First-principles data

Task: estimate the DD-PBE0 result for V_O in a-In-Ga-Zn-O (In:Ga:Zn = 5:1:6) (162-atom model no. 5) (remark: a learned potential made the glass; not checked against measurements).
Answer: percolation threshold energy for long-range hopping above the most stable site, charge state +2 1.15 eV

Task: estimate the r²SCAN ΔSCF on r²SCAN+rVV10 geometries result for a surface Ga atom (bonded to 3 O, and to Cl of the adsorbate; 1.3 Å below the adsorbate-free surface's top heavy atom) beside reacted Si2Cl6 (split into Cl5Si2 (on O) and Cl (on Ga)) on am-InGaZnO4 with a surface OH concentration of 6.9 per nm² (adsorbate coverage of 0.86 per nm²) (remark: its lab check passed, but had no case like this; one small patch, and a learned potential made the glass; the surface is metastable, as it has a lower form; its calibration, in a metal, may not carry over; other products may be lower).
Answer: Ga 2p3/2 binding energy (referenced to the vacuum level of the adsorbate-free surface, calibrated to one measured line) 1122.47 eV

Q: What does DLPNO-CCSD(T)/CBS//B3LYP-D4 plus ωB97M-V/SMD solvation with no outer waters and a literature proton hydration energy give for the aqueous equilibrium [TeO(OH)2(H2O)] + Cl⁻ + H2O + H⁺ ⇌ [TeCl(OH)3(H2O)2] (remark: not checked against measurements, and ωB97M-V/SMD's mean absolute error on binding constants is 8.1 log units)?
A: The decimal logarithm of the equilibrium constant K at 25 °C is 6.4.

Task: estimate the PBEsol on HSE06 geometries result for a Cu dopant on a Hf site in monoclinic HfO2 (charge 0, spin 1/2, about C1 symmetry, nucleus: O with 3 Hf at 2.06 to 2.16 Å and 1 O at 2.35 Å, 2.35 Å from the atom with the most spin) (remark: a lower, rearranged state exists).
Answer: ¹⁷O isotropic hyperfine coupling constant -25.3 MHz, ¹⁷O dipolar hyperfine coupling T (A∥ = a_iso + 2T) -37.2 MHz, C_Q(¹⁷O) -3.32 MHz and spin density integrated over the atom's Voronoi cell 0.236 electrons

Task: estimate the r²SCAN+rVV10 result for SiHCl3 adsorption on the bare alpha-quartz SiO2(0001) slab capped by siloxane bridges (molecularly adsorbed at 0.70 per nm²).
Answer: q_ads (Bader, net) 0.01 e and adsorption-induced vacuum level shift -0.19 eV

Task: estimate the LDA result for a bilayer of α-In2Se3-type Ga2S3 (fourfold side down) sliding from AbBcA BcCaB to AbBcA CaAbC stacking (sites labeled bottom to top, uppercase for anions and lowercase for cations) (remark: not checked against measurements; a change to the β form may be easier than sliding).
Answer: sliding barrier (out of AbBcA BcCaB stacking) 16.66 meV per unit cell, sliding barrier per area (out of AbBcA BcCaB stacking) 1.523 meV/Å² and sliding barrier (out of AbBcA CaAbC stacking) 12.76 meV per unit cell

Task: estimate the r²SCAN+rVV10 result for the reaction GeH4 → GeH3* + H* on amorphous Al2O3 film surface with an areal OH density of 7.2/nm² (1.11 nm² periodic slab model) (remark: this method missed its lab check on barriers; one patch of a glass that a learned potential made; the slab has a lower form).
Answer: transition-state energy relative to the separated reactants 0.99 eV

Task: estimate the ωB97X-D3(BJ) result for the transition state of the gas-phase abstraction TiCpCl3 + CH3 → TiCpCl2 + CH3Cl (doublet path).
Answer: absolute frequency of the imaginary mode 696 cm⁻¹, length of the extra titanium-carbon bond connecting the two reaction partners 3.96 angstrom, order of the additional titanium-carbon bond between the two reacting species from Mayer analysis 0.17, overall charge on the first reactant's atoms by Hirshfeld (stockholder) partitioning -0.07 e and spin density summed over the first reactant's atoms 0.38